Simulation summary

Formula	Symmetry	Case	Method	Remark	Result
intermediate of the gas-phase reaction Mo(N(CH3)2)4 + cyclo[NHSiH2NHSiH2] → Mo(NHSiH2NHSiH2N(CH3)2)(N(CH3)2)3	-	singlet, whose only reacting bonds are the old Mo-N and the old Si-N and the new Si-N, off the path; second reactant: a molecular model of a silazane ring of two Si; surface modeled: silicon nitride	ωB97X-D3(BJ)	-	r(Mo–N) of the scissile bond 2.34 Å; MBO(Mo–N) for the bond broken during the reaction 0.27; r(Si–N) of the scissile bond 1.79 Å; MBO(Si–N) for the bond broken during the reaction 0.94; Mo-N bond distance (bond that forms during the reaction) 2.50 Å; Mayer bond order for the molybdenum–nitrogen bond established in the course of the reaction 0.24
AlSb	F-43m	Ga on Al's site at the Sb core of the 90° Shockley partial, Burgers vector 1/6⟨112⟩, line along ⟨110⟩, glide plane (111), core structure: glide set, with the double-period reconstruction, one defect per 17.5 Å of line	DFT-r2SCAN	not checked against measurements	core-site defect level (0/-2) above bulk Ev 0.63 eV